Relaxed structures from a DFT study of these cases:
- P on Si's site with added H near the interface of SiO2 on Si0.75Ge0.25(001) strained to Si
- P on Si's site near the interface of SiO2 on Si0.75Ge0.25(001) strained to Si

They can include metastable forms and reference structures, such as a clean host or a free molecule. Learned potentials proposed many of the starting structures, and made any amorphous part.

A periodic cell (Ge20H7O69PSi112, charge +1, net moment 1 μB), relaxed in r2SCAN:
209
Lattice="10.8886 0 0 0 10.8886 0 0.5327 0.1803 30.2467" pbc="T T T"
O 2.806 8.182 0.155
O 8.328 2.693 0.252
Si 4.39 4.108 0.648
Si 1.65 7.088 0.597
Si 3.925 9.306 0.622
Si 1.265 1.263 0.715
Si 7.441 7.354 0.741
Si 9.126 9.082 0.727
Si 7.241 1.558 0.762
Si 9.449 3.757 0.835
Si 2.798 5.4 1.848
Si 8.314 5.503 1.949
Si 5.571 8.181 1.923
Si 2.813 0.018 1.965
Si 0.077 8.184 1.955
Si 5.67 2.751 2.051
Si 8.277 10.825 2.08
Si 0.044 2.591 2.186
Si 4.195 6.755 3.242
Si 4.204 1.378 3.315
Si 1.494 4.052 3.318
Si 1.456 9.527 3.329
Si 6.996 4.127 3.381
Si 9.687 6.779 3.364
Si 6.839 9.522 3.391
Si 9.603 1.245 3.502
Si 2.855 8.142 4.632
Si 2.864 2.73 4.699
Ge 5.52 5.416 4.714
Si 8.274 8.152 4.694
Si 8.299 2.721 4.758
Ge 0.123 5.38 4.751
Ge 0.108 10.787 4.824
Ge 5.492 10.876 4.774
Ge 1.504 1.359 6.13
Si 4.186 4.049 6.131
Ge 1.525 6.803 6.109
Ge 6.918 6.795 6.124
Si 4.135 9.462 6.119
Ge 6.92 1.373 6.153
Si 9.648 4.015 6.16
Si 9.591 9.441 6.164
Si 5.536 2.72 7.52
Si 10.995 2.675 7.54
Si 2.86 5.41 7.513
Si 8.276 5.376 7.491
Si 5.513 8.143 7.504
Si 10.981 8.114 7.498
Si 2.822 10.83 7.506
Si 8.275 10.842 7.521
Si 4.173 1.338 8.827
Si 9.622 6.745 8.831
Si 9.623 1.309 8.905
Si 1.506 4.026 8.85
Si 6.939 4.025 8.885
Si 4.175 6.789 8.905
Si 1.443 9.474 8.857
Si 6.895 9.479 8.852
Si 2.864 2.686 10.221
Ge 10.976 5.357 10.201
Si 8.276 8.11 10.176
Ge 5.506 10.853 10.21
Si 8.277 2.666 10.283
Ge 5.564 5.388 10.264
Si 2.789 8.163 10.255
Ge 10.979 10.8 10.3
Si 4.202 4.002 11.634
Si 9.684 3.992 11.642
Ge 1.427 6.742 11.644
Si 9.554 9.402 11.637
Si 4.113 9.55 11.618
Ge 1.528 1.331 11.655
Ge 6.884 1.29 11.68
Ge 6.964 6.801 11.668
Si 5.492 8.22 12.906
Si 11.042 2.667 13.034
Si 8.339 5.333 13.005
Si 2.854 5.373 12.958
Si 10.861 8.046 13.044
Si 8.21 10.712 13.024
Si 5.516 2.673 13.069
Si 2.841 10.873 13.12
Si 9.615 1.222 14.238
Si 4.195 6.821 14.204
Si 1.389 9.399 14.328
Si 1.569 4.036 14.367
Si 6.973 3.994 14.362
Si 6.796 9.416 14.427
P 9.547 6.669 14.474
Si 4.189 1.396 14.564
Ge 5.909 5.792 15.507
Si 2.857 8.142 15.617
Si 10.98 10.812 15.621
Si 8.389 2.609 15.653
Si 7.625 7.532 15.659
Ge 11.125 5.397 15.797
Si 3.129 3.073 15.929
Ge 5.609 10.904 15.92
H 8.944 8.958 16.153
O 1.157 0.988 16.265
Si 10.067 3.621 16.942
Si 4.404 4.758 17.018
Si 1.889 6.636 17.086
Si 3.987 9.573 17.052
Si 7.332 1.183 17.172
Si 9.547 9.87 17.182
Si 0.892 2.091 17.432
O 2.384 2.755 17.416
O 3.152 5.695 17.549
H 2.996 10.463 17.721
O 8.398 10.919 17.693
Ge 7.168 7.464 17.978
H 9.589 4.015 18.276
O 5.213 4.167 18.291
O 6.882 2.11 18.437
O 1.198 7.24 18.424
O 10.042 8.925 18.406
Si 5.31 8.67 18.71
O 0.396 1.284 18.75
Si 6.419 3.501 19.139
Si 10.749 7.69 19.212
O 7.666 4.54 19.297
O 9.763 6.396 19.323
O 5.739 10.056 19.481
Si 8.179 6.065 19.599
O 4.684 7.66 19.835
Si 10.977 1.344 20.349
O 5.846 3.156 20.589
O 9.384 1.281 20.704
O 11.176 8.253 20.658
O 0.705 2.742 20.838
Si 5.617 10.526 21.03
O 0.757 10.895 20.994
O 4.606 0.88 21.166
O 3.277 3.117 21.215
O 7.951 6.36 21.175
Si 4.709 2.459 21.5
Si 4.601 7.757 21.457
O 7.075 11.006 21.497
O 1.615 5.101 21.636
Si 10.989 9.545 21.622
Si 8.627 0.342 21.81
Si 1.797 3.479 21.772
O 9.393 9.8 21.798
O 3.083 7.392 21.856
O 5.037 9.267 21.878
O 5.584 6.695 22.163
Si 7.064 6.164 22.524
Si 2.348 6.167 22.614
O 5.193 2.665 23.025
O 7.039 4.603 22.958
O 0.782 9.25 23.044
O 8.738 1.017 23.266
O 1.516 2.915 23.254
O 3.48 5.306 23.386
O 1.329 6.765 23.704
O 7.639 7.054 23.738
Si 6.217 3.562 23.898
H 1.969 3.286 24.019
Si 0.654 8.141 24.215
O 10.003 7.822 24.498
Si 8.086 1.216 24.729
O 7.185 2.563 24.714
Si 3.914 5.151 24.928
O 5.358 4.435 24.955
Si 8.597 7.277 25.023
O 7.199 10.791 25.123
O 2.751 4.196 25.544
O 1.352 8.685 25.545
O 3.997 6.601 25.616
O 9.311 1.438 25.757
O 8.765 5.851 25.785
O 5.459 8.824 25.947
O 7.997 8.407 26.02
H 2.825 10.666 26.108
Si 6.888 9.579 26.169
O 0.736 2.694 26.373
Si 4.537 7.696 26.682
Si 2.151 9.501 26.69
Si 2.005 3.577 26.838
Si 10.14 2.244 26.878
O 9.346 3.62 27.229
Si 8.952 5.196 27.254
O 3.263 8.473 27.31
O 3.066 2.632 27.601
O 6.898 10.239 27.649
O 5.22 4.187 27.674
O 1.583 4.813 27.778
O 5.383 6.867 27.799
O 1.103 10.004 27.816
O 5.33 1.478 27.982
O 10.133 6.039 28.003
O 10.332 1.21 28.119
O 7.56 5.349 28.051
Si 4.519 2.843 28.268
Si 5.985 5.463 28.346
Si 6.119 0.266 28.724
Si 0.564 5.532 28.799
Si 10.995 10.785 28.816
O 9.888 9.742 29.397
O 1.378 6.732 29.511
O 5.08 10.211 29.536
H 7.69 7.301 29.554
O 7.193 0.959 29.703
O 4.381 3.126 29.859
O 10.948 4.432 29.864
H 2.32 2.368 29.956
O 5.75 5.368 29.956
O 0.891 0.342 30.155

A periodic cell (Ge20H7O69PSi112, charge +2), relaxed in r2SCAN:
209
Lattice="10.8886 0 0 0 10.8886 0 0.5327 0.1803 30.2467" pbc="T T T"
O 8.33 2.714 0.247
O 2.816 8.2 0.155
Si 4.401 4.113 0.622
Si 1.659 7.104 0.585
Si 3.938 9.322 0.619
Si 1.281 1.278 0.699
Si 7.252 1.568 0.748
Si 7.452 7.376 0.749
Si 9.142 9.101 0.736
Si 9.448 3.781 0.828
Si 2.814 5.417 1.834
Si 5.582 8.204 1.93
Si 2.829 0.043 1.961
Si 5.683 2.771 2.041
Si 8.323 5.526 1.958
Si 0.095 8.204 1.957
Si 8.292 10.851 2.082
Si 0.052 2.609 2.17
Si 4.204 6.778 3.243
Si 4.216 1.408 3.313
Si 1.503 4.074 3.305
Si 1.47 9.557 3.329
Si 7 4.153 3.383
Si 9.7 6.809 3.368
Si 6.851 9.554 3.392
Si 9.613 1.278 3.504
Si 2.872 8.175 4.636
Si 2.878 2.765 4.696
Ge 0.142 5.41 4.747
Ge 5.532 5.45 4.725
Si 8.294 8.193 4.694
Si 8.313 2.759 4.763
Ge 0.123 10.822 4.825
Ge 5.508 10.913 4.775
Ge 1.517 1.399 6.131
Si 4.192 4.085 6.14
Ge 1.539 6.837 6.112
Ge 6.939 6.844 6.128
Si 4.152 9.504 6.123
Ge 6.93 1.416 6.158
Si 9.665 4.058 6.166
Si 9.604 9.485 6.174
Si 11.016 2.723 7.548
Si 5.548 2.765 7.531
Si 8.303 5.434 7.498
Si 2.871 5.45 7.527
Si 5.537 8.197 7.512
Si 10.998 8.155 7.503
Si 2.842 10.878 7.511
Si 8.29 10.897 7.532
Si 4.181 1.391 8.847
Si 9.636 1.372 8.915
Si 1.518 4.069 8.878
Si 6.952 4.092 8.88
Si 4.203 6.833 8.904
Si 9.652 6.793 8.856
Si 1.465 9.517 8.856
Si 6.911 9.541 8.872
Ge 11.002 5.406 10.246
Si 2.818 8.201 10.247
Si 8.293 8.165 10.187
Ge 5.517 10.917 10.242
Si 2.885 2.743 10.257
Si 8.301 2.768 10.282
Ge 5.581 5.437 10.283
Ge 11.001 10.853 10.288
Si 9.585 9.454 11.63
Si 4.113 9.596 11.629
Ge 1.525 1.38 11.664
Ge 6.866 1.443 11.67
Si 4.222 4.074 11.682
Si 9.67 4.082 11.701
Ge 1.507 6.775 11.669
Ge 6.986 6.858 11.685
Si 5.479 8.231 12.921
Si 8.262 10.876 12.935
Si 11.044 2.726 13.041
Si 10.943 8.106 13.011
Si 2.927 5.438 13.062
Si 8.323 5.434 13.1
Si 2.838 10.912 13.123
Si 5.536 2.797 13.159
Si 6.67 9.757 14.206
Si 9.608 1.314 14.258
Si 1.417 9.43 14.342
Si 1.589 4.04 14.39
Si 4.266 6.897 14.378
Si 6.974 4.141 14.531
P 9.709 6.742 14.481
Si 4.166 1.433 14.557
H 7.418 8.431 14.878
Si 10.91 10.784 15.585
Si 8.373 2.656 15.718
Si 2.819 8.168 15.714
Ge 11.153 5.372 15.824
Ge 5.769 5.754 15.849
Ge 5.556 10.947 15.943
Si 3.032 2.976 15.975
Si 8.465 8.009 15.979
O 1.077 0.929 16.288
Si 10.067 3.624 16.998
Si 4.222 4.604 17.109
Si 3.974 9.596 17.119
Si 9.484 9.787 17.125
Si 7.304 1.162 17.165
Si 1.838 6.607 17.152
Si 0.814 2.015 17.471
O 2.321 2.633 17.472
Ge 6.959 7.09 17.578
O 8.339 10.85 17.615
O 3.022 5.599 17.654
H 3.055 10.525 17.833
H 9.651 4.041 18.344
O 5.069 4.001 18.353
O 10.003 8.951 18.424
O 6.805 1.993 18.465
O 1.106 7.223 18.454
Si 5.381 8.581 18.644
O 11.161 1.193 18.749
Si 6.335 3.389 19.152
O 7.591 4.427 19.202
O 9.607 6.415 19.214
Si 10.646 7.673 19.222
Si 8.048 5.972 19.466
O 5.949 9.885 19.458
O 4.8 7.526 19.751
Si 10.915 1.253 20.36
O 5.834 3.097 20.63
O 9.327 1.2 20.722
O 11.053 8.162 20.691
O 0.682 2.635 20.83
O 4.635 0.788 21.026
O 7.784 6.304 21.025
Si 5.645 10.424 20.978
O 0.706 10.798 20.97
O 3.251 2.979 21.24
Si 4.578 7.658 21.373
Si 4.696 2.341 21.499
O 1.588 4.99 21.607
O 7.043 10.917 21.577
O 3.048 7.267 21.689
Si 10.942 9.472 21.651
Si 1.77 3.371 21.776
O 4.955 9.187 21.769
Si 8.597 0.283 21.865
O 9.358 9.742 21.872
O 5.53 6.648 22.178
Si 2.33 6.087 22.544
Si 7.017 6.091 22.459
O 6.987 4.53 22.888
O 5.196 2.521 23.023
O 0.795 9.198 23.041
O 8.739 1.004 23.288
O 1.468 2.833 23.261
O 3.469 5.256 23.336
O 1.341 6.718 23.639
O 7.676 6.967 23.638
Si 6.192 3.492 23.866
H 1.903 3.219 24.03
Si 0.657 8.071 24.198
O 10.004 7.747 24.454
O 7.188 2.554 24.716
Si 8.088 1.208 24.752
O 5.324 4.375 24.904
Si 3.9 5.128 24.883
Si 8.585 7.22 24.96
O 7.197 10.784 25.132
O 2.725 4.207 25.524
O 1.336 8.595 25.544
O 4.021 6.584 25.556
O 9.315 1.431 25.774
O 8.739 5.81 25.753
O 7.971 8.365 25.932
O 5.446 8.822 25.933
H 2.796 10.602 26.052
Si 6.886 9.552 26.151
O 0.748 2.694 26.382
Si 4.537 7.671 26.646
Si 2.136 9.445 26.666
Si 2.022 3.574 26.837
Si 10.152 2.241 26.887
O 9.353 3.614 27.235
Si 8.966 5.192 27.234
O 3.255 8.426 27.288
O 3.107 2.629 27.567
O 6.919 10.194 27.644
O 5.278 4.165 27.651
O 1.622 4.797 27.806
O 5.393 6.844 27.757
O 1.098 9.974 27.792
O 10.172 6.041 27.939
O 5.365 1.46 27.964
O 10.356 1.207 28.125
O 7.595 5.372 28.062
Si 4.558 2.831 28.242
Si 6.012 5.458 28.324
Si 6.15 0.248 28.709
Si 0.58 5.546 28.78
Si 11.021 10.776 28.806
O 9.908 9.751 29.409
O 1.381 6.752 29.502
O 5.101 10.213 29.534
H 7.701 7.32 29.562
O 7.219 0.948 29.694
O 4.409 3.123 29.835
O 10.932 4.473 29.858
O 5.755 5.378 29.935
H 2.331 2.4 29.951
O 0.947 0.333 30.131

A periodic cell (Ge20H7O69PSi112), relaxed in r2SCAN:
209
Lattice="10.8886 0 0 0 10.8886 0 0.5327 0.1803 30.2467" pbc="T T T"
O 2.836 8.178 0.128
O 8.351 2.692 0.232
Si 4.425 4.109 0.636
Si 1.674 7.088 0.575
Si 3.949 9.305 0.611
Si 1.296 1.265 0.7
Si 7.476 7.357 0.734
Si 9.16 9.085 0.725
Si 7.269 1.556 0.75
Si 9.465 3.761 0.819
Si 2.832 5.405 1.83
Si 8.346 5.506 1.942
Si 0.119 8.188 1.942
Si 5.605 8.187 1.911
Si 2.843 0.02 1.952
Si 5.709 2.758 2.041
Si 8.315 10.832 2.071
Si 0.074 2.599 2.163
Si 4.234 6.759 3.233
Si 4.244 1.38 3.297
Si 1.534 4.052 3.298
Si 9.737 6.777 3.343
Si 1.495 9.531 3.322
Si 7.033 4.133 3.377
Si 6.882 9.525 3.379
Si 9.643 1.255 3.493
Si 2.902 8.152 4.625
Si 2.911 2.736 4.681
Ge 0.175 5.388 4.735
Ge 5.566 5.428 4.715
Si 8.336 8.156 4.668
Si 8.345 2.734 4.752
Ge 0.153 10.798 4.816
Ge 5.54 10.887 4.757
Ge 1.56 1.367 6.117
Ge 6.967 1.382 6.141
Si 4.231 4.049 6.123
Si 9.704 4.027 6.149
Ge 1.578 6.806 6.099
Ge 6.994 6.81 6.106
Si 4.191 9.475 6.107
Si 9.647 9.436 6.153
Si 0.168 2.689 7.524
Si 5.586 2.726 7.516
Si 2.914 5.418 7.504
Si 8.348 5.397 7.487
Si 0.161 8.122 7.499
Si 5.596 8.168 7.476
Si 2.885 10.848 7.5
Si 8.327 10.842 7.495
Si 4.221 1.355 8.844
Si 9.693 6.762 8.844
Si 9.688 1.297 8.859
Si 1.555 4.041 8.852
Si 7.003 4.036 8.86
Si 4.279 6.795 8.851
Si 1.536 9.475 8.853
Si 6.942 9.517 8.857
Si 2.92 2.717 10.238
Si 8.343 2.654 10.22
Ge 5.635 5.403 10.245
Ge 11.05 5.372 10.229
Si 8.329 8.145 10.164
Si 2.949 8.172 10.213
Ge 11.047 10.807 10.264
Ge 5.551 10.884 10.253
Ge 1.581 1.329 11.641
Si 4.28 4.04 11.648
Si 9.708 3.957 11.599
Ge 1.623 6.758 11.577
Ge 7.032 6.811 11.644
Si 9.635 9.421 11.61
Ge 6.939 1.366 11.686
Si 4.216 9.531 11.684
Si 8.422 5.355 12.937
Si 11.021 8.014 12.89
Si 11.083 2.666 13.007
Si 2.979 5.409 13.017
Si 5.628 8.201 12.995
Si 8.275 10.771 12.98
Si 5.59 2.772 13.131
Si 2.871 10.869 13.129
Si 9.609 1.29 14.231
P 9.757 6.66 14.156
Si 1.64 4 14.334
Si 4.278 6.895 14.349
Si 1.349 9.428 14.305
Si 7.013 4.201 14.445
Si 6.942 9.49 14.456
Si 4.232 1.408 14.554
Si 8.376 2.712 15.632
Ge 11.129 5.403 15.598
Si 2.813 8.217 15.644
Si 10.816 10.75 15.628
Ge 5.769 5.768 15.841
Si 3.067 2.965 15.946
Ge 5.646 10.921 15.909
H 9.203 7.59 16.201
O 1.003 0.911 16.299
Si 8.03 8.488 16.273
Si 10.076 3.701 16.89
Si 1.728 6.663 16.996
Si 4.152 4.676 17.082
Si 3.914 9.705 17.055
Si 7.278 1.334 17.156
Si 9.307 10.012 17.32
Si 0.786 2.053 17.431
O 2.312 2.624 17.421
O 2.903 5.654 17.543
H 2.961 10.692 17.629
Ge 6.678 7.22 17.669
O 8.46 0.43 17.859
H 9.604 4.191 18.199
O 6.601 2.217 18.336
O 0.948 7.306 18.273
O 4.904 4.229 18.46
O 9.964 9.194 18.589
Si 5.101 8.614 18.694
O 11.194 1.289 18.775
Si 6.213 3.563 19.132
O 7.493 4.57 19.203
O 9.479 6.578 19.167
Si 10.571 7.79 19.153
Si 7.926 6.135 19.436
O 5.822 9.858 19.515
O 4.425 7.664 19.847
Si 10.908 1.27 20.365
O 5.789 3.159 20.621
O 11.098 8.15 20.644
O 9.321 1.193 20.732
O 0.632 2.643 20.925
O 7.731 6.414 21.035
Si 5.601 10.43 21.019
O 0.702 10.808 20.974
O 4.625 0.823 21.074
O 3.216 3.002 21.266
Si 4.677 2.386 21.493
Si 4.444 7.739 21.467
Si 10.95 9.45 21.603
O 7.034 10.896 21.573
O 1.555 5.007 21.667
Si 8.593 0.248 21.841
Si 1.743 3.384 21.822
O 9.362 9.711 21.84
O 2.946 7.36 21.921
O 4.914 9.238 21.89
O 5.444 6.677 22.157
Si 6.947 6.158 22.433
Si 2.259 6.09 22.643
O 6.959 4.591 22.866
O 5.181 2.571 23.022
O 0.784 9.154 23.012
O 8.739 0.944 23.285
O 1.482 2.856 23.324
O 3.428 5.252 23.386
O 7.575 7.011 23.659
Si 6.198 3.531 23.839
O 1.237 6.656 23.753
H 1.966 3.238 24.064
Si 0.594 8.072 24.197
O 9.924 7.817 24.43
Si 8.077 1.21 24.726
O 7.211 2.578 24.659
O 5.35 4.399 24.913
Si 3.91 5.12 24.912
Si 8.525 7.25 24.946
O 7.157 10.811 25.14
O 1.266 8.62 25.544
O 2.764 4.169 25.56
O 4.012 6.579 25.583
O 8.731 5.84 25.734
O 9.297 1.435 25.762
O 7.925 8.377 25.949
O 5.407 8.846 25.955
H 2.791 10.587 26.013
Si 6.853 9.574 26.155
O 0.741 2.683 26.393
Si 2.105 9.454 26.644
Si 4.511 7.681 26.662
Si 10.133 2.245 26.875
Si 2.017 3.559 26.854
O 9.341 3.628 27.201
Si 8.954 5.207 27.209
O 3.21 8.425 27.278
O 3.086 2.615 27.611
O 6.912 10.208 27.647
O 5.239 4.181 27.653
O 1.609 4.805 27.784
O 5.369 6.862 27.779
O 1.092 10.018 27.772
O 10.157 6.042 27.935
O 5.366 1.473 27.961
O 7.571 5.375 28.021
O 10.319 1.215 28.121
Si 4.549 2.835 28.257
Si 5.995 5.466 28.323
Si 6.143 0.258 28.713
Si 0.57 5.543 28.772
Si 11.006 10.792 28.8
O 9.913 9.744 29.392
O 1.38 6.742 29.492
H 7.734 7.303 29.544
O 5.091 10.216 29.521
O 7.218 0.949 29.692
O 4.427 3.118 29.848
O 10.934 4.45 29.831
O 5.774 5.37 29.933
H 2.359 2.377 29.951
O 0.934 0.349 30.118

A periodic cell (Ge20H7O69PSi112, charge +2), relaxed in HSE06:
209
Lattice="10.8886 0 0 0 10.8886 0 0.5327 0.1803 30.2467" pbc="T T T"
O 2.826 8.185 0.188
O 8.329 2.706 0.281
Si 4.411 4.12 0.629
Si 1.67 7.088 0.613
Si 3.946 9.307 0.648
Si 1.289 1.26 0.716
Si 7.252 1.559 0.77
Si 7.466 7.368 0.782
Si 9.154 9.098 0.758
Si 9.449 3.77 0.856
Si 2.829 5.411 1.86
Si 2.825 0.021 1.985
Si 8.327 5.514 1.987
Si 0.1 8.19 1.976
Si 5.59 8.191 1.956
Si 5.679 2.762 2.051
Si 8.293 10.841 2.101
Si 0.057 2.592 2.185
Si 4.213 1.397 3.325
Si 1.511 4.059 3.318
Si 4.21 6.769 3.268
Si 6.998 4.139 3.399
Si 9.703 6.798 3.386
Si 1.471 9.539 3.352
Si 6.857 9.541 3.412
Si 9.615 1.268 3.522
Si 2.879 2.752 4.712
Ge 5.534 5.435 4.745
Si 2.874 8.162 4.656
Si 8.297 8.18 4.712
Si 8.312 2.747 4.776
Ge 0.146 5.395 4.759
Ge 0.121 10.808 4.843
Ge 5.507 10.902 4.785
Ge 1.517 1.387 6.148
Ge 1.539 6.822 6.127
Ge 6.94 6.831 6.146
Si 4.151 9.492 6.139
Ge 6.929 1.401 6.17
Si 9.663 4.045 6.176
Si 4.19 4.07 6.158
Si 9.604 9.468 6.193
Si 5.545 2.747 7.543
Si 2.869 5.436 7.54
Si 8.302 5.416 7.511
Si 11.001 8.141 7.519
Si 5.533 8.185 7.527
Si 2.842 10.864 7.527
Si 8.286 10.878 7.543
Si 11.01 2.712 7.559
Si 4.178 1.376 8.861
Si 9.63 1.356 8.918
Si 1.514 4.057 8.886
Si 6.95 4.07 8.888
Si 4.194 6.824 8.914
Si 9.647 6.781 8.865
Si 1.47 9.501 8.872
Si 6.904 9.53 8.886
Si 8.289 8.152 10.191
Si 2.879 2.73 10.262
Si 8.289 2.733 10.288
Ge 5.57 5.418 10.277
Ge 10.998 5.396 10.255
Si 2.827 8.197 10.271
Ge 10.996 10.841 10.29
Ge 5.511 10.906 10.262
Si 9.57 9.457 11.631
Ge 1.525 1.362 11.669
Ge 6.875 1.411 11.702
Si 9.668 4.045 11.687
Si 4.213 4.058 11.684
Ge 1.501 6.769 11.681
Ge 6.967 6.838 11.672
Si 4.133 9.571 11.667
Si 11.037 2.705 13.044
Si 10.912 8.101 13.006
Si 5.517 8.223 12.955
Si 8.22 10.813 12.971
Si 2.915 5.419 13.064
Si 8.307 5.396 13.053
Si 2.837 10.902 13.135
Si 5.524 2.781 13.159
Si 9.574 1.298 14.243
Si 1.402 9.415 14.348
Si 1.562 4.041 14.393
P 9.627 6.735 14.422
Si 4.262 6.883 14.357
Si 6.834 9.523 14.364
Si 6.96 4.14 14.515
Si 4.168 1.422 14.572
Si 10.958 10.859 15.568
Si 8.362 2.658 15.698
Si 8.133 8.034 15.658
Si 2.832 8.171 15.694
Ge 11.1 5.408 15.789
Ge 5.784 5.783 15.844
Ge 5.575 10.902 15.896
Si 3.026 2.99 15.979
H 9.268 9.018 16.064
O 1.113 1.024 16.239
Si 10.043 3.653 16.977
Si 7.254 1.193 17.138
Si 4.203 4.642 17.101
Si 1.81 6.635 17.106
Si 3.967 9.614 17.103
Si 9.648 10.064 17.34
Si 0.812 2.071 17.452
O 2.317 2.677 17.494
O 2.986 5.627 17.619
Ge 6.984 7.189 17.566
O 8.318 10.901 17.647
H 3.029 10.541 17.793
H 9.612 4.057 18.321
O 6.764 2.056 18.417
O 5.026 4.057 18.367
O 1.075 7.28 18.397
O 9.94 8.968 18.46
Si 5.354 8.606 18.638
O 11.111 1.171 18.685
Si 6.306 3.439 19.13
O 7.557 4.484 19.161
O 9.613 6.43 19.223
Si 10.644 7.683 19.221
O 5.926 9.91 19.445
Si 8.045 6.011 19.453
O 4.82 7.543 19.758
Si 10.924 1.268 20.321
O 5.84 3.12 20.613
O 9.35 1.23 20.725
O 0.727 2.652 20.727
O 11.078 8.187 20.673
O 0.72 10.815 20.921
O 4.647 0.811 21.025
O 7.783 6.315 21.016
Si 5.649 10.443 20.967
O 3.265 3 21.235
Si 4.597 7.679 21.377
Si 4.71 2.363 21.486
O 7.063 10.925 21.537
O 1.599 5.006 21.587
Si 10.961 9.499 21.628
Si 1.774 3.387 21.729
O 3.071 7.274 21.684
O 4.96 9.213 21.764
O 9.379 9.768 21.837
Si 8.606 0.3 21.853
O 5.555 6.69 22.195
Si 2.334 6.103 22.531
Si 7.036 6.113 22.462
O 6.983 4.556 22.896
O 5.211 2.537 23.005
O 0.803 9.234 23.02
O 1.417 2.825 23.191
O 8.725 0.997 23.285
O 3.453 5.273 23.342
O 1.328 6.752 23.598
O 7.727 6.973 23.631
Si 6.191 3.507 23.862
H 1.815 3.2 23.981
Si 0.674 8.107 24.18
O 10.027 7.797 24.47
O 7.188 2.564 24.699
Si 8.082 1.217 24.751
O 5.304 4.367 24.897
Si 3.887 5.131 24.887
Si 8.612 7.246 24.965
O 7.191 10.803 25.151
O 2.707 4.221 25.527
O 1.384 8.633 25.504
O 4.029 6.582 25.559
O 9.316 1.452 25.757
O 8.779 5.845 25.765
O 7.975 8.388 25.92
O 5.452 8.816 25.946
H 2.822 10.626 26.098
Si 6.883 9.563 26.162
O 0.755 2.687 26.385
Si 4.54 7.665 26.653
Si 2.149 9.455 26.67
Si 2.023 3.575 26.842
Si 10.155 2.243 26.881
O 9.367 3.623 27.224
Si 8.984 5.202 27.239
O 3.256 8.421 27.284
O 3.121 2.642 27.562
O 5.307 4.15 27.659
O 6.907 10.198 27.656
O 1.612 4.779 27.823
O 5.388 6.829 27.759
O 1.082 9.956 27.78
O 5.353 1.452 28.003
O 7.604 5.381 28.048
O 10.182 6.036 27.968
O 10.349 1.19 28.104
Si 4.563 2.835 28.256
Si 6.024 5.451 28.328
Si 6.148 0.242 28.736
Si 0.585 5.531 28.809
Si 11.021 10.77 28.801
O 9.921 9.752 29.432
O 1.4 6.722 29.533
H 7.717 7.303 29.598
O 5.116 10.201 29.57
O 7.221 0.944 29.713
O 4.396 3.148 29.839
O 10.927 4.465 29.885
O 5.773 5.371 29.937
H 2.376 2.39 30
O 0.964 0.346 30.103
